Computed values

Sr₂ZnS₃ (space group Pnma), +1.2% biaxial strain in the (001) plane
functional: PBE
electron effective mass: 0.37 m_e

Mg4GeBr4 (space group P-43m)
functional: r2SCAN
electron effective mass: 0.15 m_e

Sr₂PbTiO₆ (space group P4mm), +1% uniaxial strain along [100], other dimensions held
functional: PBEsol
electron effective mass: 0.30 m_e

β-silicon carbide, -1.5% biaxial strain in the (111) plane
functional: GLLB-SC
electron effective mass: 0.30 m_e
observed: unstrained SiC (zincblende, F-43m): electron mass = 0.31 m_e

molybdenum disulphide, 2D form
functional: LDA
electron effective mass: 0.44 m_e

GeSn₅N₈ (space group F4̄3m)
functional: LDA
electron effective mass: 0.10 m_e

TiMoN2O2 (space group C2/m), +1% biaxial strain in the (010) plane
functional: PBEsol
electron effective mass: 0.85 m_e

Ge2Al2O5 (space group P-3m1), on the lattice of Ge2Ga2O5
functional: LDA
electron effective mass: 0.74 m_e

Cd4Te3Se (space group P-43m), +1.8% shear strain between [001] and [110]
functional: PBEsol
electron effective mass: 0.05 m_e

Cs2CuInBr6 (space group I4/mmm), +0.75% biaxial strain in the (110) plane
functional: PBE
electron effective mass: 1.09 m_e

high quartz (silica), -3.6% biaxial strain in the (11-20) plane
functional: PBE
electron effective mass: 0.53 m_e
observed: SiO2 (amorphous): electron mass = 0.5 m_e (film, tunnelling effective mass, thermally grown thin oxide, Fowler-Nordheim tunnelling)

HfZrCl8 (space group P2), +2% biaxial strain in the (100) plane
functional: LDA
electron effective mass: 3.21 m_e

ferroelectric orthorhombic hafnia
functional: WC
electron effective mass: 1.91 m_e

NaAlTe₂ (space group I4/mcm)
functional: PBEsol
electron effective mass: 0.28 m_e

ZrTi₂GeO₈ (space group P2), +3% uniaxial strain along [010]
functional: LDA
electron effective mass: 0.89 m_e

Bi₂ScSbTe₆, 2D form
functional: PBE
remark: doubtful
electron effective mass: 0.24 m_e